With TASK, we obtain for an O vacancy with 2 N in place of 2 O beside it near the interface of monoclinic HfO2(001) on amorphous SiO2 (located in the monoclinic-phase HfO2, 0.7 Å off interface #1) (remark: one site in one model; a metastable level in HSE06; involves a charge at which two N have bonded as N2 or its anion; the defect moves or rebonds away from this site; the same calculation in HSE06 missed its lab check) a transition level above valence band of monoclinic HfO2 (+5/+4) of 1.67 eV.